Computed values

Crystal & Case & Theory & Remark & Thermochemical threshold at 0 K [eV] \\
\hline
gas-phase dissociative ionization e⁻ + GeMe(OMe)3 → GeMe(OMe)2 + OCH3⁺ (rearranged) + 2 e⁻ & - & PBE0-D3(BJ)//ωB97X-D3(BJ) & not checked against measurements & 11.08 \\
reaction RuO2F(g) + e⁻ → RuO2⁺(g) + F⁻(g) + e⁻ & - & r2SCAN-D4//ωB97X-D3(BJ) & not checked against measurements & 10.96 \\
gas-phase dissociative ionization e⁻ + MoO2Cl2(NHMe2) → MoO2Cl2 + HNMe2⁺ + 2 e⁻ & - & B2GP-PLYP-D3(BJ)//ωB97X-D3(BJ) & not checked against measurements & 9.19 \\
gas-phase dissociative ionization e⁻ + MoCp2 → MoCp + Cp⁺ + 2 e⁻ & - & r2SCAN-D4//ωB97X-D3(BJ) & not checked against measurements & 13.33 \\
gas-phase dissociative electron attachment e⁻ + IrCp(thf) → IrCp⁻ + THF & thf: tetrahydrofuran & PBE0-D3(BJ)//ωB97X-D3(BJ) & not checked against measurements; a ground state's spin is unsure & 0.07 \\
gas-phase dissociative ionization e⁻ + Cr(acac)3 → Cr(acac)2 + acac⁺ (rearranged) + 2 e⁻ & acac: acetylacetonato & PBE0-D3(BJ)//ωB97X-D3(BJ) & not checked against measurements & 11.56 \\
gas-phase dissociative ionization e⁻ + NbO(OMe)2 → NbO(OMe) + OCH3⁺ (rearranged) + 2 e⁻ & - & B2GP-PLYP-D3(BJ)//ωB97X-D3(BJ) & not checked against measurements & 12.16 \\
gas-phase dissociative electron attachment e⁻ + Rh(EtCp)2 → Rh(EtCp)⁻ + EtCp & - & r2SCAN-D4//ωB97X-D3(BJ) & not checked against measurements & 3.09 \\
the gas-phase dissociative electron attachment e⁻ + BF(NH2)2 → BF(NH2)⁻ + NH2 & - & r2SCAN-D4//ωB97X-D3(BJ) & not checked against measurements & 5.03 \\
electron-impact fragmentation of CF3OCH3 gas into the anion CF3O⁻ and the cation CH3⁺ & parent molecule: methyl trifluoromethyl ether & CCSD(T)//ωB97X-D3(BJ) & not checked against measurements & 9.45 \\
dissociative ionization of gaseous HfF4(AsH3) into HfF3(AsH3) + F⁺ + 2 e⁻ by electron impact & - & ωB97M-V//ωB97X-D3(BJ) & not checked against measurements & 24.44 \\
gas-phase dissociative electron attachment e⁻ + Al(SiMe3)Cl → Al(SiMe3) + Cl⁻ & - & CCSD(T)//ωB97X-D3(BJ) & not checked against measurements & 0.43 \\